Simulation summary

We ran optB86b-vdW on Cu1 Hf1 Ru1 Si2 (I-4m2) ((001)-plane biaxial strain: +2.25%, cell clamped out of plane) and found that its DOS near E_F (about ±0.2 eV) is 0.669 states/eV per atom.
We ran MACE-MPA-0 (machine-learned potential) on Ag2 Au1 Co1 (R3m) (using the PtAuAg2 cell parameters) and found that its lowest q = 0 optical phonon frequency ν_opt (minus sign if imaginary) is 36.53 cm^-1.
We ran EAM (force field) on Mo5 Ta3 (P-4m2) and found that its lowest q = 0 optical phonon frequency ν_opt (minus sign if imaginary) is 110.7 cm^-1.
We ran HSE06 on Pd2Si (dipalladium silicide) (P4/nmm) (remark: doubtful: it includes the strain energy of another functional's geometry) and found that its formation energy per atom is -0.80 eV per atom. Experiment gives Pd2Si (P-62m) a formation enthalpy of -240 kJ/mol, or -0.828 eV/atom (298 K).
When C2 Cu1 Sb1 Ti4 (P-6m2) is calculated with BLYP, the computed E_g is 0.00 eV.
We ran PBEsol on Mo1 Rh2 Zn1 (I4/mmm) and found that its cell volume per atom is 13.8 A^3/atom.
We ran PBEsol0 on Al1 Cd1 Sb1 Se1 (R3m) ((0001)-plane biaxial strain: -3.6%, cell clamped out of plane) and found that its computed E_g^dir is 1.786 eV.
When C2 Ga2 Nb1 Zr3 (P3m1) is calculated with revTPSS (remark: doubtful: it includes the strain energy of another functional's geometry), the formation energy per atom is -0.80 eV per atom.
When rhombohedral perovskite potassium metaniobate (+4.5% shear, axes [11-20] and [1-100]) is calculated with r²SCAN, the strain energy per atom is 6.048 meV/atom and the shear stress τ is 3.295 GPa.
When Ba1 P2 Ru2 (Fmmm) is calculated with HSE12+SOC, the cell volume per atom is 19.5 A^3/atom.
When C1 Ge9 (R3m) is calculated with vdW-DF-cx, the cell volume per atom is 21.3 A^3/atom.
We ran AK13 on Al3 Ga1 In2 Sb6 (P-4m2) and found that its harmonic average of the effective mass of holes over crystal directions is 0.181 m_0.